* extra O atom at an interstitial site near the amorphous ZrO2/amorphous SiO2 interface, 0.4 Å deep in a-ZrO2 from interface 1, 1 O + 1 Zr bonded in charge state +2, 1 Si + 1 Zr bonded in charge state -2: r2SCAN meta-GGA (remark: one site in one model; shallow levels aren't counted; includes a wider rearrangement of the stack) stable charge state at the VBM of amorphous ZrO2 1 e, q at E_F = E_CBM of amorphous ZrO2 -2 e
* an O vacancy with added H near the interface of amorphous ZrO2 on amorphous Al2O3, 5.4 Å into the amorphous ZrO2 from interface 1: HSE06 hybrid DFT (remark: one site in one model; shallow levels aren't counted; the passivant doesn't stay bonded at the defect; includes a wider rearrangement of the stack; its depth differs with its charge) stable charge state at the VBM of amorphous ZrO2 3 e, q at E_F = E_CBM of amorphous ZrO2 -1 e